Computed values

- an O vacancy in amorphous In-Ga-Zn oxide (In:Ga:Zn = 2:3:1), 174-atom sample no. 4: DD-PBE0 (remark: a learned potential made the glass; not checked against measurements) energy of the conduction band minimum relative to the (+2/0) transition level, between each charge state's most favourable site 0.29 eV
- initially clean Al(111) surface with Br at a coverage of 4.8 × 10¹⁴ cm⁻², recoil ejection of AlBr2 from the surface, kick along the outward normal to the group AlBr2 as a whole, which has 1 Al-Al and 1 Al-Br bonds to the surface and whose Al lies 0.98 Å below the highest atom, 0.83 nm² cell at 0 K: r²SCAN molecular dynamics (remark: this method missed its lab check on differences between elements' cohesive energies; the threshold for a recoil of one of its atoms alone could be quite different) threshold recoil energy at which the Al leaves as AlBr3 4.64 eV
- amorphous InGaO_x (In/Ga = 2/1), Ga atom (bonded to 6 O at 1.91 to 2.08 Å), defect-free, quenched sample 5: LAK on r²SCAN geometries (remark: such values missed their lab check; a learned potential made the glass) ⁷¹Ga NMR quadrupolar coupling parameter C_Q 12.4 MHz
- monoclinic HfO2 [P21/c], Nb on Hf's site next to Si on Hf's site, charge 0, spin 1/2, about C1 symmetry, nucleus: O with 2 Hf at 2.04 to 2.10 Å and 1 Nb at 2.07 Å, 2.07 Å from the atom with the most spin: DD-PBE0 on HSE06 geometries Fermi contact hyperfine coupling a_iso of ¹⁷O 3.31 MHz, anisotropic ¹⁷O hyperfine coupling constant b (A∥ = a + 2b) -3.43 MHz, e²qQ/h for ¹⁷O -1.48 MHz, N↑ − N↓ in the atom's Voronoi cell 0.034 electrons